With DFT (r2SCAN), we obtain for the (001) TaMgLaSrO6 surface (#4) a surface energy of 1.36 J/m2.